DFT results

r²SCAN+rVV10 with HSE06 band edges run on α-NaFeO2-type KBiS2(10-11)/hexagonal MoTe2(0001) heterojunction, coincidence cell 2 finished: valence band discontinuity ΔEv (positive if higher in the film) = -0.0397 eV, conduction band discontinuity ΔEc (positive if higher in the film) = 0.445 eV
r²SCAN+rVV10 with HSE06 band edges run on zinc-blende BN(110)/tetragonal CdGeAs2(101) heterojunction finished: valence band discontinuity ΔEv (positive if higher in the film) = -2.52 eV, conduction band discontinuity ΔEc (positive if higher in the film) = 2.82 eV
r²SCAN+rVV10 with HSE06 band edges run on orthorhombic Sr3As4(110)/loellingite FeAs2(101) heterojunction, coincidence cell 2 finished: valence band discontinuity ΔEv (positive if higher in the film) = -0.155 eV, conduction band discontinuity ΔEc (positive if higher in the film) = -0.348 eV
r²SCAN+rVV10 with HSE06 band edges run on P-3m1 CaCd2P2(0001) on P63/mmc SrIn2P2(0001) finished: valence band discontinuity ΔEv (positive if higher in the film) = -0.281 eV, conduction band discontinuity ΔEc (positive if higher in the film) = 0.335 eV
r²SCAN+rVV10 with HSE06 band edges run on tetragonal SrHCl(001)/cubic GaAs(100) heterojunction finished: valence band discontinuity ΔEv (positive if higher in the film) = -2.48 eV, conduction band discontinuity ΔEc (positive if higher in the film) = 1.26 eV
r²SCAN+rVV10 with HSE06 band edges run on cubic ErAuSn(110)/cubic NaBr(110) heterojunction, coincidence cell 2 (remark: 4f levels left out) finished: valence band discontinuity ΔEv (positive if higher in the film) = 4.02 eV, conduction band discontinuity ΔEc (positive if higher in the film) = -1.29 eV
r²SCAN+rVV10 with HSE06 band edges run on rhombohedral RbLuSe2(10-14)/cubic InP(110) heterojunction finished: valence band discontinuity ΔEv (positive if higher in the film) = -0.0924 eV, conduction band discontinuity ΔEc (positive if higher in the film) = 1.18 eV
r²SCAN+rVV10 with HSE06 band edges run on cubic CdTe(100)/trigonal La2O3(0001) heterojunction finished: valence band discontinuity ΔEv (positive if higher in the film) = 1.86 eV, conduction band discontinuity ΔEc (positive if higher in the film) = -2.12 eV
r²SCAN+rVV10 with HSE06 band edges run on P42/nmc HfO2(100) on F-43m ZnTe(110) finished: valence band discontinuity ΔEv (positive if higher in the film) = -3.26 eV, conduction band discontinuity ΔEc (positive if higher in the film) = 1.01 eV
r²SCAN+rVV10 with HSE06 band edges run on Pm-3m SrTiO3(110) on P-4m2 InGaP2(100) [zincblende (110)] finished: valence band discontinuity ΔEv (positive if higher in the film) = -3.09 eV, conduction band discontinuity ΔEc (positive if higher in the film) = -1.53 eV
r²SCAN+rVV10 with HSE06 band edges run on trigonal BaMg2As2(0001)/cubic BaF2(111) heterojunction, coincidence cell 2 finished: valence band discontinuity ΔEv (positive if higher in the film) = 5.82 eV, conduction band discontinuity ΔEc (positive if higher in the film) = -1.44 eV
r²SCAN+rVV10 with HSE06 band edges run on tetragonal SrHCl(001)/cubic SrS(100) heterojunction, coincidence cell 2 finished: valence band discontinuity ΔEv (positive if higher in the film) = -1.61 eV, conduction band discontinuity ΔEc (positive if higher in the film) = 0.0191 eV